First-principles data

elemental silicon, complex formed by substitutional sulfur and interstitial carbon, charge +1, spin 1/2, about Cs symmetry, nucleus: Si with 1 C at 1.89 Å and 3 Si at 2.34 to 2.43 Å, 1.89 Å from the atom with the most spin / HSE (remark: the isotropic part lacks core polarization) / ²⁹Si principal hyperfine coupling constant (smallest in magnitude) 31.8 MHz / middle principal silicon-29 HFC value by magnitude 32.9 MHz / silicon-29 hyperfine interaction along the principal axis of strongest coupling 35.3 MHz